Calculated properties

compound, symmetry, case, method, remark, result
H-covered Si(111), -, "reaction GeH3(g) + H* → GeH4(g) (abstraction by a radical) at a surface Si atom, 1.15 nm² cell", HSE06-D3(BJ)//r2SCAN+rVV10 with a ωB97M-V cluster correction, r2SCAN+rVV10 missed its lab check on barriers; a barrierless path may exist, "E_a from the adsorbed state 0.20 eV; ΔE‡ measured from the infinitely separated reactants -0.08 eV; barrier for the back reaction of the adsorbed products 0.33 eV; maximum uphill energy along the full pathway through desorption, from any state to any later one 0.21 eV"
A-La2O3, -, "point defect Co_La, net spin 2 μB at charge -2 and 1 μB at charge -3", r²SCAN, "it has rearranged away from the named sites; a real capture probably passes through an excited state; from an extrapolated curve; such barriers missed their lab check, and real ones can be far lower", Marcus activation energy for electron capture by the defect in charge state -2 0.19 eV
hydroxylated monoclinic ZrO2(-111) surface (4.5 bridging OH/nm²), -, "O atom (bonded to C and Si, and to Zr of the surface; accepting an H bond from O) of intact adsorbed SiMe3(OEt), coverage 0.75 per nm²", PBEsol ΔSCF on r2SCAN+rVV10 geometries, "its lab check passed, but had no case like this; a bond of the surface opens", "O 1s BE (vs. E_vac of the adsorbate-free surface, one-point calibration to experiment) 537.73 eV; O 1s CLS relative to the substrate component 2.90 eV"
amorphous In-Zn oxide (In:Zn = 2:1), -, "O atom (of a hydroxyl; neighbours Zn at 2.06 Å (which has 4 O), In at 2.19 Å (6 O); H at 0.995 Å; 1.0 Å from the defect) at interstitial H (charge -1; as a hydroxyl; nearest metals Zn at 2.4 Å, In at 2.8 Å, In at 2.9 Å, In at 3.0 Å and In at 3.1 Å)", HSE06 on r2SCAN geometries, "such values missed their lab check; a learned potential made the glass; metals trap two of the electrons, and in HSE06 such forms are almost never as stable as charge +1", electric quadrupole coupling constant C_Q of the O-17 nucleus -4.67 MHz; quadrupolar asymmetry 0.39
cubic Mo3Si, Pm-3n, "V_Mo–Cl complex, Cl next to 6 Mo and 3 Si", r²SCAN, not checked against measurements, "binding energy E_b between the vacancy and the Cl interstitial (zero-point vibrations omitted, positive if binding is favourable) 5.83 eV; E_b of interstitial Cl to the vacancy (with ZPE, E_b > 0 for attraction) 5.85 eV"
CH3O on the (110) surface of molybdenum precovered with 8.0 oxygen atoms per nm², -, 1.12 nm² cell, RPBE//rev-vdW-DF2, the same calculation in rev-vdW-DF2 missed its lab check on clean surfaces, formation energy w.r.t. CH4(g) + H2O(g) + H2(g) 0.41 eV; change in adsorption energy relative to the clean surface (positive = weaker binding) 0.10 eV
interstitial O near the interface of SiO2 on the polar faces of GaN, -, "5.1 Å into the GaN from interface 2, the N face, (000-1), of GaN against SiO2, bonded to 4 Ga at charge +2, bonded to 3 Ga at charge -2", HSE06, one site in one model; includes a wider rearrangement of the stack; the defect moves or rebonds away from this site; this method missed its lab check, "defect level above the GaN VBM for a change of charge from +2 to +1 with atoms frozen in the initial-state geometry 2.42 eV; E_rel (q: +2 → +1, after the vertical transition) 0.85 eV; defect level above the GaN VBM for a change of charge from +1 to +2 with atoms frozen in the initial-state geometry 0.76 eV; E_rel (q: +1 → +2, after the vertical transition) 0.82 eV; configuration coordinate displacement ΔQ for the +2/+1 transition 2.4 amu^½ Å"
Rh(EtCp)(CO)2 adsorbed on Rh(111) precovered with 10.2 O per nm², -, 1.57 nm² cell, RPBE//rev-vdW-DF2, the same calculation in rev-vdW-DF2 missed its lab check on clean surfaces, E_ads (negative if bound) 0.15 eV
"aqueous-phase reaction of H3PO4, aided by H3O⁺, with the silicon nitride model compound Si(OH)3-NHSi(OH)3 to break the Si–N bond", -, "3 further explicit waters, etchant at 1 mol/L, its parts already together, associative path", PBE0-D3(BJ)/SMD//B3LYP-D4, this method missed its lab check, "G(reactant complex) − G(separated reactants) at 25 °C 5.6 kJ mol⁻¹; ΔG_TS1 relative to the sum of the isolated reactants (Si–O bond making, T = 25 °C) 42.1 kJ mol⁻¹; G(adduct intermediate) − G(separated reactants) at 25 °C -1.1 kJ mol⁻¹; G_rel(TS2) at 25 °C (Si–N bond rupture, isolated reactants = 0) 14.9 kJ mol⁻¹; G(product complex) − G(separated reactants) at 25 °C -58.9 kJ mol⁻¹"
"one Cr atom on free-standing pristine graphene, at 2% biaxial tension", -, -, RPBE on r2SCAN+rVV10 geometries, the same calculation in r2SCAN+rVV10 missed its lab check, "binding energy at the most stable site, relative to the free atom (positive = bound) 0.04 eV; transition-state energy for penetration relative to the free atom 7.11 eV"
CuAu-I ordered In0.5Ga0.5As, -, "nearest-neighbor S_As–V_In pair, an ordered alloy, in its lowest form at each charge", HSE06, the spin is unsure; not checked against measurements, "ε(-/0) − E_v 0.17 eV; dε(0/-1)/dP, referenced to the VBM -38 meV/GPa; pressure coefficient of E_C − ε(0/-1) 142 meV/GPa"
"3C-SiC(001)-2x1, H-covered except at the site", -, "reaction SiH3* + H* → SiH2* + H2(g) (elimination from an adsorbed fragment; the group's H leaves with the other site's H) at the two atoms of one dimer (Si-SiH3 and Si-H), 1.52 nm² cell", HSE06-D3(BJ)//r2SCAN+rVV10, not checked against measurements; the path's product lies well above the lowest, barrier for the back reaction of the adsorbed products 0.16 eV
"Si/Ti-terminated TiSi(210) with one Ti atom, 5.1 Å below the surface, replaced by Si", -, axes b < c < a, rev-vdW-DF2, -, height of the silicon atom over the uppermost atoms of the pristine surface -5.43 Å; off-centre displacement of the silicon atom 0.54 Å; nearest Si–Si distance for the Si atom 2.30 Å; shortest d(Si–Ti) 2.77 Å; net charge on silicon (Bader partitioning) -0.08 e; Δr_max (host atoms) 0.20 Å
"acid-promoted Si-C bond cleavage of SiF3-CH2OH by H3O⁺ in aqueous solution, a cluster model for as-deposited and plasma-treated low-k dielectrics", -, "3 further explicit waters, etchant at 1 mol/L, associative path", DLPNO-CCSD(T)/CBS//B3LYP-D4 plus ωB97M-V/SMD solvation, "this method missed its lab check; the change with temperature is unreliable; probably too high, as the hydronium must stay beside the bond", "log10 k (Eyring, per bond, k in s⁻¹, 80 °C, 1 M etchant) -16.1; log10 k (Eyring, per bond, k in s⁻¹, 160 °C, 1 M etchant) -12.8"
bare (0001) surface of α-Al2O3, -, "band of the antisymmetric Si-C stretch of CH3 bonded to Si (mixed with the rock of CH3 bonded to Si; one mode per cell) at the reacting site after the step SiMe3Cl → SiMe3* + Cl*, 1.4 nm² cell", PBEsol, "not checked against measurements; other bonds also changed, which the equation doesn't show; the product may have lower forms", surface-normal component of the infrared intensity per cell 0.1 km/mol
intermediate in the aqueous cleavage of the Si-O bond of SiH(CH3)2-OSiH3 (a cluster model of a silylated oxide or low-k film) by F⁻, -, "3 further explicit waters, etchant at 1 mol/L, associative path; at this point: adduct", ωB97M-V/SMD//B3LYP-D4, -, Wiberg bond order between the central Si and the leaving O 0.47; IAO partial charge of the central Si 1.39 e; IAO partial charge of the leaving oxygen atom -1.02 e; Wiberg index of the Si–F bond just formed 0.35